Computed values

CuC6O4N8H4 (space group P-1) / r2SCAN+rVV10 / electric field gradient Vzz at Cu: -12.1 ×10²¹ V/m² / asymmetry parameter η of the Cu EFG tensor: 0.42 / absolute value of the nuclear quadrupole coupling constant of copper: 64.4 MHz / maximum copper nuclear quadrupole resonance (NQR) frequency: 33.2 MHz
Mg₂Pt₂Al (space group C2/c) / r2SCAN / Re εr at 633 nm wavelength: -4.5 / imaginary part of the dielectric function at 633 nm: 15
Ge19P4Br4 (space group P-43n) / r2SCAN / energy separation ΔE to the next valence band: 0.00 eV
SrPt2Al3 (space group C2/m) / r2SCAN / resistivity–mean free path product along the worst axis: 32.1 ×10⁻¹⁶ Ω m²
C12H23Al2NO (space group P-1) / r2SCAN+rVV10 / number of 2p electrons per nitrogen atom in filled states: 4.2 / centre of gravity of the occupied N 2p states with respect to the top of the valence band: -4.87 eV / number of 1s electrons per hydrogen atom in filled states: 0.8 / centre of gravity of the occupied H 1s states with respect to the top of the valence band: -5.70 eV / number of 3p electrons per aluminum atom in filled states: 1.1 / centre of gravity of the occupied Al 3p states with respect to the top of the valence band: -3.63 eV
MnP₄O₁₁ (space group P2₁/c) / r2SCAN+U / mean Bader effective charge QB of Mn: 1.69 e / mean Bader effective charge QB of P: 3.87 e / mean Bader effective charge QB of O: -1.56 e
Y₂Cu₂O₂TeS (space group P4mm) / r2SCAN / B/G: 2.39 / longitudinal sound velocity: 4.79 km s⁻¹ / transverse sound velocity: 2.48 km s⁻¹ / average sound velocity: 2.78 km s⁻¹ / Debye temperature TD: 323 K / amorphous limit of the lattice thermal conductivity: 0.83 W/mK
ordered Ta₀.₅Nb₀.₅Fe₂ (space group F-43m) / r2SCAN / lightness (L*): 82 / a*: 0.00 / b* coordinate in CIELAB colour space: 2 / C* (CIELAB color): 2
Sc₂AgGa₂ (space group P4/mbm) / r2SCAN / Re εr at 633 nm wavelength: -1.4 / imaginary part of the dielectric function at 633 nm: 18
Nb₃W₂Mo₄ (space group P-3m1) / r2SCAN / minimum Nb–Mo interatomic distance: 2.74 Å / minimum W–Mo interatomic distance: 2.74 Å
Au₈Al (space group I4/mmm) / r2SCAN / absorptive part ε2 of the interband dielectric function averaged from 800 to 2500 nm: 28
Na3La2TiS6 (space group C2/m) / r2SCAN / convex hull distance ΔE_hull: 56 meV atom⁻¹ / cohesive energy (E_coh): 4.69 eV atom⁻¹ / mass per unit volume: 3.48 g cm⁻³
NaTl (space group Fd-3m) / r2SCAN / mean Bader effective charge QB of Na: 0.78 e / mean Bader effective charge QB of Tl: -0.78 e
PaS2I (space group Pmmn) / HSE06 / computed direct band gap: 1.72 eV / computed SOC-corrected band gap: 1.29 eV / computed minimum direct band gap with spin-orbit coupling: 1.36 eV
TlC₃H₂Se (space group P-1) / r2SCAN shifted to the HSE06 gap / n(589 nm) at 34° from the a axis: 2.75 / RI at 589 nm (vibration direction 53° from b): 2.77 / principal refractive index at 589 nm (axis inclined 34° to c): 2.92
NaCoPaO4 (space group Imma) / r2SCAN+U / average electron effective mass: 11.00 m0